Calculations on the reaction [C6H5O]* + MoO2Cl2 → Cl* + [C6H5O]MoO2Cl at a full inhibitor layer of phenol (bound by phenol + OH* → C6H5O* + H2O; 4.1 per nm²), less one molecule per cell, on a-SiO2 with a surface OH coverage of 4.1 per nm² (1.45 nm² surface unit cell, gas-phase pressure of 10 Pa) with transition-state theory on r2SCAN+rVV10 (remark: not checked against measurements; one patch of a glass that a learned potential made; the slab has a lower form; with estimated vibrations) yield a log10 of the net rate per site in s⁻¹, ignoring competing reactions (250 °C) of -13.0, a log10 of the net rate per site in s⁻¹, ignoring competing reactions (400 °C) of -10.3 and a log10 of the net rate per site in s⁻¹, ignoring competing reactions (550 °C) of -8.5. Calculations on tetrakis(dimethylamido)hafnium adsorbed on a full inhibitor layer of aniline (bound by aniline → C6H6N* + H*; 2.7 per nm²), less one molecule per cell, on amorphous Al2O3 with no terminating surface groups (A = 1.11 nm² per cell) with r2SCAN+rVV10 (remark: not checked against measurements; one patch of a glass that a learned potential made) yield a molecular adsorption energy (negative if bound) of -1.29 eV.